Calculated properties

r2SCAN with HSE06 band edges run on AlInP2 (P-4m2), Ti_Al (remark: such peaks were too low in GaN; this method missed its lab check on levels) finished: peak photon energy emitted if electron capture by the +1 charge state is radiative = 1.09 eV
r2SCAN with HSE06 band edges run on Si2CN4 (Aea2), Cr on C's site (remark: such peaks were too low in GaN; this method missed its lab check on levels) finished: free-to-bound emission peak (radiative hole capture, initial q = -1) = 1.84 eV
r2SCAN with HSE06 band edges run on rhombohedral perovskite lanthanum aluminum oxide, Si_La (remark: such peaks were too low in GaN; this method missed its lab check on levels) finished: free-to-bound emission peak (radiative hole capture, initial q = -1) = 1.92 eV
r2SCAN with HSE06 band edges + a polaron self-interaction correction run on Al3YN4 (Cm), Ba_Al, an ordered alloy, on the 2a site with 4 N neighbours at a mean 1.96 Å (remark: such peaks were too low in GaN; this method missed its lab check on levels) finished: peak photon energy emitted if electron capture by the 0 charge state is radiative = 2.34 eV